crystal  symmetry  case  method  remark  result
SnZr₂S₅Se  P3m1, #156  -  rVV10  -  lowest zone-center optical phonon frequency (negative if imaginary) 23.58 cm-1
Cd₂YAsO₆  R3, #146  -  hybrid DFT (HSE06)  -  calculated bandgap 3.54 eV
SnTa₂  P6₃/mmc, #194  lattice fixed to that of Ta₂Al  DFT (PBEsol)  without LO-TO splitting  highest phonon wavenumber at q = 0 (without LO–TO splitting) 258 cm-1
ZnMgTe₂  P4̄m2, #115  -2.25% biaxial strain parallel to (001), zero out-of-plane strain  DFT (PBEsol)  -  calculated lowest direct band-gap energy E_dir 1.792 eV
ScY₂Mg₃  P4/mmm, #123  -  DFT (LDA)  -  volume 24.2 Å^3/atom
Al₃AuZr₂  R3̄m, #166  -  hybrid DFT (HSE06)  -  C33 267.8 GPa; C44 83.06 GPa; VRH Poisson's ratio 0.225; polycrystalline longitudinal elastic wave velocity v_l 5.914 km/s; polycrystalline shear wave velocity 3.523 km/s; Debye temperature derived from elastic moduli 446.1 K
SnW₂S₃Se₃  Cm, #8  (001) plane strained biaxially by +1.6%  rVV10  -  volume 22.5 Å^3/atom
AlNiGe  F4̄3m, #216  pressure: 4 GPa  DFT (PBEsol)  -  lowest zone-center optical phonon frequency (negative if imaginary) 225.3 cm-1
HgZn3Te3S  Cm  -  PET-OMAD-S (machine-learned potential)  -  compression modulus 50 GPa
CBiO3  R-3m  -  HSE06+D3  -  calculated bandgap 2.60 eV
Co₄AlTi₃  Im3̄m, #229  -  DFT (PBEsol)  -  magnetic moment 0.25 μB per atom
NbMgSb  P4/nmm, #129  -  PET-OMAD-S (machine-learned potential)  -  heat of formation -0.31 eV/atom